- Si self-diffusion along the Σ5 (310)[001] symmetric tilt grain boundary in diamond-cubic Si, charge state of the defect: 0: PBEsol (remark: not checked against measurements; not relaxed in its magnetic state) vacancy formation energy of Si 2.11 eV